r2SCAN meta-GGA gives YMoN3 [P21/m] a mean atomic volume of 15 Å3/atom.

HSE06 hybrid DFT predicts that the In5N2P3 (0 1 0) surface [Cm] (7.8 Å film) has an E_vac − E_VBM of 5.7 eV.

PET-OMat-S (machine-learned potential) predicts that Ti5Ni7 [P-3m1] has a C44 of 46.58 GPa, a ν_H of 0.317, a v_L (polycrystal) of 6.105 km/s, a shear sound speed (polycrystalline) of 3.163 km/s and an elastic Debye temperature θ_D of 447.6 K.

r2SCAN meta-GGA predicts that the Sc4Ru3Fe (1 0 0) surface [I4/mmm] (8.9 Å film) has a γ_surf of 1.9 J m⁻².

DFT-LDA gives the ordered In0.6Ga0.4Sb (1 0 0) surface [I-4m2] (6.7 Å film) a conduction band minimum below the vacuum level of 4.7 eV.

DFT (PBEsol) gives ordered InP0.2As0.8 [I4/mmm] a mean atomic volume of 22 Å3/atom.

MVS predicts that Mn on the Hf site (Mn_Hf) (13-fold site) in Hf5Te4 [I4/m] (1 in 15) has a density of states within about 0.4 eV of the Fermi energy of 0.571 states/eV per atom, a spin polarization near the Fermi level of 2.82 %, a total magnetic moment per cell of 3.128 Bohr magnetons and a largest local magnetic moment (spin contribution) of 4.036 Bohr magnetons.

HSE06 hybrid DFT gives the RbMoPO5Cl (1 0 0) surface [P4/nmm] (12.9 Å film) a largest local magnetic moment (spin contribution) of 0.900 Bohr magnetons.

MS1 gives a slab model of the (001) surface of TiGe (about 9 Å thick, with Si for the outermost Ti) a density of states within about 0.2 eV of the Fermi energy of 0.509 states/eV per atom.

HSE06 hybrid DFT predicts that Cr23C6 [Fm-3m] has a density of states within about 0.4 eV of the Fermi energy of 0.516 states/eV per atom.

HSE06 hybrid DFT predicts that the LiBeAs (11-20) surface [P63mc] (5.8 Å film) has an E_vac − E_VBM of 4.9 eV.

vdW-DF-cx predicts that a neutral missing Al atom (V_Al) in PtZn2Al [P63/mmc] (32-atom cell) has a density of states within about 0.4 eV of the Fermi energy of 0.264 states/eV per atom.